Simulation summary

Zn incorporated on the Sn sublattice in tetragonal rutile SnO2 (most favourable atomic arrangement for each defect charge) was studied in HSE06 (remark: the supercell may bias an open shell's anisotropy; not checked against measurements), where its variation in defect formation energy with Fermi level at the top of the valence band, charge state -1, isotropic volume change of -1.5% equals 56 meV, its variation in defect formation energy with Fermi level at the top of the valence band, charge state -1, isotropic volume change of +1.5% equals -64 meV, its change in defect formation energy at -2% biaxial strain in the (001) plane for charge state -1, with the Fermi level at the VBM equals 123 meV, its change in defect formation energy at +2% biaxial strain in the (001) plane for charge state -1, with the Fermi level at the VBM equals -159 meV, its change in defect formation energy at -1% strain under uniaxial stress along [100], charge state -1, Fermi level at the VBM equals 16 meV and its change in defect formation energy at +1% strain under uniaxial stress along [100], charge state -1, Fermi level at the VBM equals -15 meV.
Within HSE06, Hf incorporated on the Y sublattice in bixbyite Y2O3 (most favourable atomic arrangement for each defect charge) (remark: not checked against measurements) is found to have a variation in defect formation energy with Fermi level at the top of the valence band, charge state -1, isotropic volume change of -1.5% of -10 meV, a variation in defect formation energy with Fermi level at the top of the valence band, charge state -1, isotropic volume change of +1.5% of -2 meV, a change in defect formation energy at -2% biaxial strain in the (001) plane, most favorable orientation, charge state -1, Fermi level at the VBM of -42 meV, a change in defect formation energy at +2% biaxial strain in the (001) plane, most favorable orientation, charge state -1, Fermi level at the VBM of -82 meV, a change in defect formation energy at -1% strain under uniaxial stress along [110] for charge state -1, most favorable orientation, Fermi level at the VBM of -49 meV and a change in defect formation energy at +1% strain under uniaxial stress along [110] for charge state -1, most favorable orientation, Fermi level at the VBM of -46 meV.
Within HSE06, a substitutional Cu atom in c-Si (most favourable atomic arrangement for each defect charge) (remark: the spin is unsure) is found to have a variation in defect formation energy with Fermi level at the top of the valence band, charge state +1, isotropic volume change of -1.5% of -28 meV, a variation in defect formation energy with Fermi level at the top of the valence band, charge state +1, isotropic volume change of +1.5% of 22 meV, a change in defect formation energy at -2% biaxial strain in the (001) plane, most favorable orientation, charge state +1, Fermi level at the VBM of -372 meV, a change in defect formation energy at -1% strain under uniaxial stress along [110] for charge state +1, most favorable orientation, Fermi level at the VBM of -26 meV and a change in defect formation energy at +1% strain under uniaxial stress along [110] for charge state +1, most favorable orientation, Fermi level at the VBM of -8 meV.
Within HSE06, Mg on Hf's site next to N on O's site in monoclinic HfO2 (P21/c) (in its lowest form at each charge) (remark: the supercell may bias an open shell's anisotropy; not checked against measurements) is found to have a variation in defect formation energy with Fermi level at the top of the valence band, charge state +2, isotropic volume change of -1.5% of 85 meV, a variation in defect formation energy with Fermi level at the top of the valence band, charge state +2, isotropic volume change of +1.5% of -114 meV, a change in defect formation energy at -2% biaxial strain in the (001) plane for charge state +2, with the Fermi level at the VBM of 105 meV, a change in defect formation energy at +2% biaxial strain in the (001) plane for charge state +2, with the Fermi level at the VBM of -305 meV, a change in defect formation energy at -1% strain under uniaxial stress along [100], charge state +2, Fermi level at the VBM of 11 meV and a change in defect formation energy at +1% strain under uniaxial stress along [100], charge state +2, Fermi level at the VBM of -29 meV.
Interstitial Au in 4H-SiC (P63mc) (in its lowest form at each charge) was studied in HSE06 (remark: not checked against measurements), where its variation in defect formation energy with Fermi level at the top of the valence band, charge state +2, isotropic volume change of -1.5% equals 379 meV, its variation in defect formation energy with Fermi level at the top of the valence band, charge state +2, isotropic volume change of +1.5% equals -367 meV, its change in defect formation energy at -2% biaxial strain in the (001) plane for charge state +2, with the Fermi level at the VBM equals 993 meV, its change in defect formation energy at +2% biaxial strain in the (001) plane for charge state +2, with the Fermi level at the VBM equals -718 meV, its change in defect formation energy at -1% strain under uniaxial stress along [100] for charge state +2, most favorable orientation, Fermi level at the VBM equals 284 meV and its change in defect formation energy at +1% strain under uniaxial stress along [100] for charge state +2, most favorable orientation, Fermi level at the VBM equals -112 meV.
Within HSE06, Ti incorporated on the Ga sublattice in zinc blende GaP (F-43m) (most favourable atomic arrangement for each defect charge) (remark: not checked against measurements) is found to have a ΔEf (q = 0) at a hydrostatic volume change ΔV/V0 = -1.5% of 50 meV, a ΔEf (q = 0) at a hydrostatic volume change ΔV/V0 = +1.5% of -48 meV, a strain-induced change in formation energy of the defect in charge state 0, most favourable orientation, (001) biaxial strain of -2% of 15 meV, a strain-induced change in formation energy of the defect in charge state 0, most favourable orientation, (001) biaxial strain of +2% of -116 meV, a change in defect formation energy at -1% strain under uniaxial stress along [110] for charge state 0, most favorable orientation of 5 meV and a change in defect formation energy at +1% strain under uniaxial stress along [110] for charge state 0, most favorable orientation of -26 meV.
As incorporated on the N sublattice in α-GaN (most favourable atomic arrangement for each defect charge) was studied in HSE06 (remark: not checked against measurements), where its ΔEf (q = 0) at a hydrostatic volume change ΔV/V0 = -1.5% equals 327 meV, its ΔEf (q = 0) at a hydrostatic volume change ΔV/V0 = +1.5% equals -318 meV, its strain-induced shift in formation energy under -2% in-plane biaxial strain on (001), charge state q = 0 equals 647 meV, its strain-induced shift in formation energy under +2% in-plane biaxial strain on (001), charge state q = 0 equals -618 meV, its change in defect formation energy at -1% strain under uniaxial stress along [100] for charge state 0, most favorable orientation equals 107 meV and its change in defect formation energy at +1% strain under uniaxial stress along [100] for charge state 0, most favorable orientation equals -108 meV.
Within PBEsol, Zn on Al's site in B2 RuAl (Pm-3m) (remark: not checked against measurements) is found to have a formation energy relative to the unstrained crystal at -1.5% hydrostatic volume strain of -1 meV, a formation energy relative to the unstrained crystal at +1.5% hydrostatic volume strain of 0 meV, a formation energy relative to the unstrained crystal at -2% biaxial strain in the (001) plane of -13 meV, a formation energy relative to the unstrained crystal at +2% biaxial strain in the (001) plane of -11 meV, a change in defect formation energy at -1% strain under uniaxial stress along [100] of -2 meV and a change in defect formation energy at +1% strain under uniaxial stress along [100] of -1 meV.
Within HSE06, Ir on Si's site in alpha-quartz SiO2 (P3221) (in its lowest form at each charge) (remark: the supercell may bias an open shell's anisotropy; not checked against measurements) is found to have a ΔEf (q = 0) at a hydrostatic volume change ΔV/V0 = -1.5% of 103 meV, a ΔEf (q = 0) at a hydrostatic volume change ΔV/V0 = +1.5% of -90 meV, a strain-induced shift in formation energy under -2% in-plane biaxial strain on (001), charge state q = 0 of 177 meV, a strain-induced shift in formation energy under +2% in-plane biaxial strain on (001), charge state q = 0 of -102 meV, a change in defect formation energy at -1% strain under uniaxial stress along [100] for charge state 0, most favorable orientation of -8 meV and a change in defect formation energy at +1% strain under uniaxial stress along [100] for charge state 0, most favorable orientation of -63 meV.
Within PBEsol, Be incorporated on the Ti sublattice in C54-TiSi2 (remark: not checked against measurements) is found to have a formation energy relative to the unstrained crystal at -1.5% hydrostatic volume strain of -43 meV, a formation energy relative to the unstrained crystal at +1.5% hydrostatic volume strain of 34 meV, a formation energy relative to the unstrained crystal at -2% biaxial strain in the (001) plane of -189 meV, a change in defect formation energy at -1% strain under uniaxial stress along [100] of -60 meV and a change in defect formation energy at +1% strain under uniaxial stress along [100] of 48 meV.
Within PBEsol, Au on Al's site in Al (Fm-3m) (remark: this method missed its lab check) is found to have a formation energy relative to the unstrained crystal at -1.5% hydrostatic volume strain of -7 meV, a formation energy relative to the unstrained crystal at +1.5% hydrostatic volume strain of 9 meV, a formation energy relative to the unstrained crystal at -2% biaxial strain in the (111) plane of 1 meV, a formation energy relative to the unstrained crystal at +2% biaxial strain in the (111) plane of 15 meV, a change in defect formation energy at -1% strain under uniaxial stress along [100] of 4 meV and a change in defect formation energy at +1% strain under uniaxial stress along [100] of 7 meV.
Within HSE06, a substitutional Ir atom in cubic diamond (C) (most favourable atomic arrangement for each defect charge) is found to have a ΔEf (q = 0) at a hydrostatic volume change ΔV/V0 = -1.5% of 611 meV, a ΔEf (q = 0) at a hydrostatic volume change ΔV/V0 = +1.5% of -594 meV, a strain-induced change in formation energy of the defect in charge state 0, most favourable orientation, (001) biaxial strain of -2% of 1400 meV, a strain-induced change in formation energy of the defect in charge state 0, most favourable orientation, (001) biaxial strain of +2% of -1459 meV, a change in defect formation energy at -1% strain under uniaxial stress along [110] for charge state 0, most favorable orientation of 315 meV and a change in defect formation energy at +1% strain under uniaxial stress along [110] for charge state 0, most favorable orientation of -407 meV.